1. a-InGaZnO4 (low density, 5.53 g/cc), O atom (bonded to 2 In and 1 Ga at 1.83 to 2.16 Å), quenched sample no. 3, free of defects: r²SCAN (remark: such values missed their lab check; a learned potential made the glass) ¹⁷O quadrupolar coupling constant C_Q 5.69 MHz, asymmetry parameter of the nuclear quadrupole interaction 0.14